DFT results

| formula | symmetry | case | theory | remark | result | experimental value |
|---|---|---|---|---|---|---|
| Ga4AlSb5 | I-4 | (100) surface, 9.7 Å film | HISS | - | theoretical band gap Eg 1.11 eV | Al0.2Ga0.8Sb (alloy, F-43m): band gap = 0.94 eV (300 K, cast ingot, p-type 8.6e17 to 2.8e18 cm-3, optical) |
| monoclinic SnTiNb2S8 | C2 | sheet, 2L | BEEF-vdW | doubtful: the gap is so narrow that the bands may be crossed or inverted | theoretical min. direct gap 0.138 eV | - |
| monoclinic Ca2Ir2RuAu | C2/m | - | HSE06 | - | theoretical band gap Eg 0.00 eV | - |
| monoclinic yttrium zirconate (Y2Zr2O7) | C2/m | (0 1 0) slab, 4.7 Å thick | LDA | - | electron affinity 2.24 eV | - |
| monoclinic Mg2Sc3Ag3 | C2/m | neutral Ag-site vacancy (VAg) (14-fold site), supercell of 32 atoms | HSE06 | - | D(E) averaged from about 0.4 eV below to about 0.4 eV above EF 0.566 states/eV per atom | - |
| monoclinic Ga2Se2S3 | Cm | - | PET-MAD-S 1.6 (machine-learned potential) | - | θD from the mean sound velocity 272.4 K | - |
| stannite-type Cu2ZnGeTe4 | - | Ag substituting for Cu (AgCu), 1 of 8 replaced | r²SCAN | - | substitution energy 0.23 eV | - |
| Pd5In2Ge | Pbam | (100) surface, 14.0 Å film | HSE06 | - | D(E) averaged from about 0.2 eV below to about 0.2 eV above EF 0.286 states/eV per atom | - |
| V3Rh5 | Amm2 | - | SevenNet-l3i5 (machine-learned potential) | - | average volume per atom 13.9 Å^3/atom | - |
| SnSi2N4 | P21/m | - | MACE-MPA-0 (machine-learned potential) | - | B0 169 GPa | - |
| tetragonal tungsten digermanide (WGe2) | I4/mmm | Sn substituting for W (SnW), 1 of 9 replaced | SOGGA11 | - | D(E) averaged from about 0.4 eV below to about 0.4 eV above EF 0.326 states/eV per atom | - |
| YAgSnTe3 | P21/m | (110) surface, 7.6 Å film | PBEsol | - | theoretical min. direct gap 0.982 eV | - |
| cubic VCrMnGe | F-43m | - | PBEsol+DMFT | - | largest paramagnetic-state d-shell local moment at long times 0.822 μ_B; maximum equal-time d-shell moment 2.139 μ_B | - |
| monoclinic Ga8Al2AsPSb8 | Cm | - | r²SCAN | - | density ρ 5.105 g/cm^3; average nearest-neighbour interatomic distance 2.576 Å; unit-cell edge length a 34.95 Å; b 4.271 Å; length of lattice vector c 7.392 Å; ∠(a, c) of the conventional cell 94.07 ° | - |
| cuprite (red copper oxide) | - | Te substituting for Cu (TeCu), 1 of 16 replaced | r²SCAN | - | substitution energy 1.20 eV | - |
| hexagonal MoNi3(10-10) surface | P63/mmc | 8.7 Å thick | r²SCAN | - | theoretical band gap Eg 0.00 eV | - |
| MnNi3Ga | - | (110) film, thickness t ≈ 8 Å (ordered-cell indices), Au substitution at the outermost Ni sites | LDA | - | total magnetic moment per atom 0.75 μB/atom | - |
| NbRh | P2/m | Pt substituting for Rh (site 2 of 2), 1 in 12 | PBEsol | - | D(E) averaged from about 0.4 eV below to about 0.4 eV above EF 0.930 states/eV per atom | - |
| tetragonal Li2HgSnTe4 | I-42m | Pb substituting for Sn (PbSn), 1 of 4 replaced | SCAN | doubtful: it includes the strain energy of another functional's geometry | substitution energy 0.44 eV | - |
| CuAuF5 | C2/c | - | r²SCAN | - | max. atomic spin moment ms 0.771 μ_B | - |
| Sc7Rh2Se2 | - | (010) film, thickness t ≈ 14 Å (ordered-cell indices), Ir substitution at the outermost Rh sites | PBEsol | - | theoretical band gap Eg 0.00 eV | - |
| TaRh3 | P63/mmc | (0001) surface, 8.8 Å film | PBEsol | - | surface energy 2.71 J m⁻² | - |
| hexagonal YIr2 | P63/mmc | Ta substituting for Y (TaY), Ta doping level: 8.33% | TM | - | D(E) averaged from about 0.4 eV below to about 0.4 eV above EF 0.676 states/eV per atom | - |
| monoclinic Hf2TiN2(0 0 1) surface | C2/m | 16.9 Å thick | PBEsol | - | D(E) averaged from about 0.2 eV below to about 0.2 eV above EF 0.537 states/eV per atom | - |